According to GGA-PBEsol, orthorhombic Co2FeMnSi2 [Pmc21] (1 + 1 superlattice) has an average nearest-neighbor distance around Fe (CN = 15) of 2.680 Å.